Computed values

## Ti3ReNi2 (P4/mmm), -1.5% uniaxial strain along [100]
MACE-MPA-0 (machine-learned potential) results
volume: 14.1 Å³ per atom

## ScSnIO6 (P312, #149), -1.2% isotropic strain within the (0001) plane
r²SCAN results
strain normal to the (0001) plane: 1.387 %

## In2Ga4N4SbAs (C2, #5)
r²SCAN results
volume: 18.8 Å³ per atom

## Y2SnMoO8 (I-4)
PBEsol results
shear modulus (Hill average): 30.44 GPa
Young's modulus (Hill average): 85.00 GPa
elastic constant C11: 247.3 GPa
elastic constant C12: 115.0 GPa
elastic constant C13: 76.82 GPa